First-principles data

A fluorine interstitial next to a hydrogen interstitial in alpha-quartz silica (P3221) (in its lowest form at each charge) was studied in HSE06 (remark: not checked against measurements), where its formation energy relative to the unstrained crystal at -1.5% hydrostatic volume strain, defect charge 0 equals 97 meV, its formation energy relative to the unstrained crystal at +1.5% hydrostatic volume strain, defect charge 0 equals -90 meV, its change in defect formation energy at -2% biaxial strain in the (001) plane for charge state 0 equals 266 meV, its change in defect formation energy at +2% biaxial strain in the (001) plane for charge state 0 equals -213 meV, its ΔE_form (-1% strain, uniaxial stress ∥ [100], q = 0, most stable orientation) equals 36 meV and its ΔE_form (+1% strain, uniaxial stress ∥ [100], q = 0, most stable orientation) equals -85 meV.
Within HSE06, a vacancy of O next to interstitial H in bixbyite In2O3 (Ia-3) (in its lowest form at each charge) (remark: the pair may not be bound; not checked against measurements) is found to have a change in defect formation energy at -1.5% volumetric strain under hydrostatic deformation, charge state +3, Fermi level at the VBM of 147 meV, a change in defect formation energy at +1.5% volumetric strain under hydrostatic deformation, charge state +3, Fermi level at the VBM of -149 meV, a strain-induced change in formation energy of the defect in charge state +3 with the Fermi level at the valence band maximum, most favourable orientation, (001) biaxial strain of -2% of 230 meV, a strain-induced change in formation energy of the defect in charge state +3 with the Fermi level at the valence band maximum, most favourable orientation, (001) biaxial strain of +2% of -164 meV, a strain-induced shift in formation energy for the lowest-energy defect orientation, uniaxial stress along [110], -1% strain, q = +3, EF = E_VBM of 24 meV and a strain-induced shift in formation energy for the lowest-energy defect orientation, uniaxial stress along [110], +1% strain, q = +3, EF = E_VBM of -58 meV.
Within HSE06, substitutional gallium next to substitutional gallium in diamond cubic silicon (in its lowest form at each charge) is found to have a change in defect formation energy at -1.5% volumetric strain under hydrostatic deformation, charge state -1, Fermi level at the VBM of 68 meV, a change in defect formation energy at +1.5% volumetric strain under hydrostatic deformation, charge state -1, Fermi level at the VBM of -70 meV, a strain-induced change in formation energy of the defect in charge state -1 with the Fermi level at the valence band maximum, most favourable orientation, (001) biaxial strain of -2% of -13 meV, a strain-induced change in formation energy of the defect in charge state -1 with the Fermi level at the valence band maximum, most favourable orientation, (001) biaxial strain of +2% of -309 meV, a strain-induced shift in formation energy for the lowest-energy defect orientation, uniaxial stress along [110], -1% strain, q = -1, EF = E_VBM of -78 meV and a strain-induced shift in formation energy for the lowest-energy defect orientation, uniaxial stress along [110], +1% strain, q = -1, EF = E_VBM of -91 meV.
Co on Hf's site in HfZrO4 (Pc) (an ordered alloy, in its lowest form at each charge) was studied in HSE06 (remark: the supercell may bias an open shell's anisotropy; not checked against measurements), where its change in defect formation energy at -1.5% volumetric strain under hydrostatic deformation, charge state -1, Fermi level at the VBM equals -20 meV, its change in defect formation energy at +1.5% volumetric strain under hydrostatic deformation, charge state -1, Fermi level at the VBM equals 14 meV, its E_form(ε_biax = -2%) − E_form(ε_biax = 0), (001) plane, q = -1, EF = EV equals -117 meV, its E_form(ε_biax = +2%) − E_form(ε_biax = 0), (001) plane, q = -1, EF = EV equals 24 meV, its ΔE^f (q = -1, EF = Ev, σ ∥ [100], ε = -1%) equals -9 meV and its ΔE^f (q = -1, EF = Ev, σ ∥ [100], ε = +1%) equals -2 meV.
F on O's site next to N on O's site in InGaZnO4 (P2/m) (with its cations ordered, in its lowest form at each charge) was studied in HSE06 (remark: not checked against measurements), where its formation energy relative to the unstrained crystal at -1.5% hydrostatic volume strain, defect charge 0 equals 47 meV, its formation energy relative to the unstrained crystal at +1.5% hydrostatic volume strain, defect charge 0 equals -47 meV, its change in defect formation energy at -2% biaxial strain in the (001) plane for charge state 0 equals 128 meV, its change in defect formation energy at +2% biaxial strain in the (001) plane for charge state 0 equals -97 meV, its change in defect formation energy at -1% strain under uniaxial stress along [100], charge state 0 equals 31 meV and its change in defect formation energy at +1% strain under uniaxial stress along [100], charge state 0 equals -30 meV.
Within HSE06, a hydrogen interstitial next to a hydrogen interstitial in theta-alumina (in its lowest form at each charge) (remark: not checked against measurements) is found to have a formation energy relative to the unstrained crystal at -1.5% hydrostatic volume strain, defect charge 0 of 119 meV, a formation energy relative to the unstrained crystal at +1.5% hydrostatic volume strain, defect charge 0 of -114 meV, a change in defect formation energy at -2% biaxial strain in the (001) plane for charge state 0 of 274 meV, a change in defect formation energy at +2% biaxial strain in the (001) plane for charge state 0 of -224 meV, a change in defect formation energy at -1% strain under uniaxial stress along [100], charge state 0 of 71 meV and a change in defect formation energy at +1% strain under uniaxial stress along [100], charge state 0 of -64 meV.
Substitutional carbon on the silicon site next to a vacancy on the nitrogen sublattice in β-silicon nitride (in its lowest form at each charge) was studied in HSE06 (remark: not checked against measurements), where its change in defect formation energy at -1.5% volumetric strain under hydrostatic deformation, charge state +3, Fermi level at the VBM equals -50 meV, its change in defect formation energy at +1.5% volumetric strain under hydrostatic deformation, charge state +3, Fermi level at the VBM equals 30 meV, its E_form(ε_biax = -2%) − E_form(ε_biax = 0), (001) plane, q = +3, EF = EV equals 240 meV, its E_form(ε_biax = +2%) − E_form(ε_biax = 0), (001) plane, q = +3, EF = EV equals -488 meV, its strain-induced shift in formation energy for the lowest-energy defect orientation, uniaxial stress along [100], -1% strain, q = +3, EF = E_VBM equals -29 meV and its strain-induced shift in formation energy for the lowest-energy defect orientation, uniaxial stress along [100], +1% strain, q = +3, EF = E_VBM equals -106 meV.
Within HSE06, substitutional oxygen on the nitrogen site next to substitutional zinc on the aluminum site in wurtzite aluminum nitride (in its lowest form at each charge) (remark: not checked against measurements) is found to have a change in defect formation energy at -1.5% volumetric strain under hydrostatic deformation, charge state +1, Fermi level at the VBM of 57 meV, a change in defect formation energy at +1.5% volumetric strain under hydrostatic deformation, charge state +1, Fermi level at the VBM of -59 meV, an E_form(ε_biax = -2%) − E_form(ε_biax = 0), (001) plane, q = +1, EF = EV of 47 meV, an E_form(ε_biax = +2%) − E_form(ε_biax = 0), (001) plane, q = +1, EF = EV of -55 meV, a strain-induced shift in formation energy for the lowest-energy defect orientation, uniaxial stress along [100], -1% strain, q = +1, EF = E_VBM of 2 meV and a strain-induced shift in formation energy for the lowest-energy defect orientation, uniaxial stress along [100], +1% strain, q = +1, EF = E_VBM of -10 meV.
Substitutional gold on the hafnium site in monoclinic hafnium oxide (in its lowest form at each charge) was studied in HSE06 (remark: not checked against measurements), where its change in defect formation energy at -1.5% volumetric strain under hydrostatic deformation, charge state +1, Fermi level at the VBM equals 2 meV, its change in defect formation energy at +1.5% volumetric strain under hydrostatic deformation, charge state +1, Fermi level at the VBM equals -14 meV, its E_form(ε_biax = -2%) − E_form(ε_biax = 0), (001) plane, q = +1, EF = EV equals -273 meV, its E_form(ε_biax = +2%) − E_form(ε_biax = 0), (001) plane, q = +1, EF = EV equals 149 meV, its ΔE^f (q = +1, EF = Ev, σ ∥ [100], ε = -1%) equals -22 meV and its ΔE^f (q = +1, EF = Ev, σ ∥ [100], ε = +1%) equals 20 meV.
Within HSE06, a platinum interstitial in hexagonal gallium nitride (in its lowest form at each charge) (remark: not checked against measurements) is found to have a change in defect formation energy at -1.5% volumetric strain under hydrostatic deformation, charge state +2, Fermi level at the VBM of 432 meV, a change in defect formation energy at +1.5% volumetric strain under hydrostatic deformation, charge state +2, Fermi level at the VBM of -416 meV, an E_form(ε_biax = -2%) − E_form(ε_biax = 0), (001) plane, q = +2, EF = EV of 910 meV, an E_form(ε_biax = +2%) − E_form(ε_biax = 0), (001) plane, q = +2, EF = EV of -596 meV, a strain-induced shift in formation energy for the lowest-energy defect orientation, uniaxial stress along [100], -1% strain, q = +2, EF = E_VBM of 220 meV and a strain-induced shift in formation energy for the lowest-energy defect orientation, uniaxial stress along [100], +1% strain, q = +2, EF = E_VBM of -82 meV.
Ir on Si's site in 4H-SiC (P63mc) (in its lowest form at each charge) was studied in HSE06 (remark: not checked against measurements), where its change in defect formation energy at -1.5% volumetric strain under hydrostatic deformation, charge state -1, Fermi level at the VBM equals 150 meV, its change in defect formation energy at +1.5% volumetric strain under hydrostatic deformation, charge state -1, Fermi level at the VBM equals -145 meV, its E_form(ε_biax = -2%) − E_form(ε_biax = 0), (001) plane, q = -1, EF = EV equals 207 meV, its E_form(ε_biax = +2%) − E_form(ε_biax = 0), (001) plane, q = -1, EF = EV equals -399 meV, its strain-induced shift in formation energy for the lowest-energy defect orientation, uniaxial stress along [100], -1% strain, q = -1, EF = E_VBM equals -41 meV and its strain-induced shift in formation energy for the lowest-energy defect orientation, uniaxial stress along [100], +1% strain, q = -1, EF = E_VBM equals -135 meV.